Calculations on ordered Hg$_{0.2}$Cd$_{0.8}$Te in I$\bar{4}$ (temperature: 300) with r2SCAN+rVV10 yield a maximum directional lattice thermal conductivity at 300 K from the Boltzmann transport equation with r2SCAN of 1.45 W/m-K, an average LTC at 300 K excluding isotope scattering, from r2SCAN Boltzmann transport calculations of 1.41 W/m-K, a four-phonon contribution to the total scattering rate of heat-carrying phonons at 300 K (BTE, r2SCAN) of 30.4 %, a r2SCAN BTE mean free path Λ$_{50}$ at 50% thermal conductivity accumulation at 300 K of 84.5 nm, a κ$_{lat}$ along the a axis at 300 K from the phonon Boltzmann equation in r2SCAN of 1.45 W/m-K and a BTE-calculated b-direction phonon thermal conductivity κ$_{ph}$ at 300 K in r2SCAN of 1.45 W/m-K.

With r2SCAN, we obtain for InZn$_2$AgS$_4$ in I$\bar{4}$2m a maximum directional lattice thermal conductivity at 300 K from the Boltzmann transport equation with r2SCAN of 3.88 W/m-K.

With r2SCAN, we obtain for cubic tin dioxide in Pa$\bar{3}$ a maximum directional lattice thermal conductivity at 300 K from the Boltzmann transport equation with r2SCAN of 19.98 W/m-K.

With r2SCAN, we obtain for Y2ZrO5 in Pnma a maximum directional lattice thermal conductivity at 300 K from the Boltzmann transport equation with r2SCAN of 7.64 W/m-K.

Calculations on InLi$_5$S$_4$ in Pmmn with r2SCAN+rVV10 yield a maximum directional lattice thermal conductivity at 300 K from the Boltzmann transport equation with r2SCAN of 3.64 W/m-K.

With r2SCAN, we obtain for Y$_2$CaO$_4$ in Fd$\bar{3}$m a maximum directional lattice thermal conductivity at 300 K from the Boltzmann transport equation with r2SCAN of 16.61 W/m-K.

With r2SCAN, we obtain for HgY$_2$O$_4$ in P$\bar{3}$m1 (temperature: 300) a maximum directional lattice thermal conductivity at 300 K from the Boltzmann transport equation with r2SCAN of 6.60 W/m-K, an average LTC at 300 K excluding isotope scattering, from r2SCAN Boltzmann transport calculations of 6.51 W/m-K, a four-phonon contribution to the total scattering rate of heat-carrying phonons at 300 K (BTE, r2SCAN) of 5.8 %, a r2SCAN BTE mean free path Λ$_{50}$ at 50% thermal conductivity accumulation at 300 K of 49.0 nm, a κ$_{lat}$ along the a axis at 300 K from the phonon Boltzmann equation in r2SCAN of 6.60 W/m-K and a BTE-calculated b-direction phonon thermal conductivity κ$_{ph}$ at 300 K in r2SCAN of 6.60 W/m-K.

Calculations on α-germanium nitride with r2SCAN yield a maximum directional lattice thermal conductivity at 300 K from the Boltzmann transport equation with r2SCAN of 59.23 W/m-K.